A mercury dopant on a magnesium site in MgO (magnesia) (charge -1, spin 1/2, about Oh symmetry, nucleus: Mg with 6 O at 1.93 to 2.13 Å, 4.29 Å from the atom with the most spin, mean of 6 alike) was studied in HSE06 (remark: the isotropic part lacks core polarization), where its principal ²⁵Mg hyperfine value (smallest in size) equals -6.18 MHz, its principal ²⁵Mg hyperfine value (middle in size) equals -6.18 MHz and its principal ²⁵Mg hyperfine value (largest in size) equals -7.17 MHz.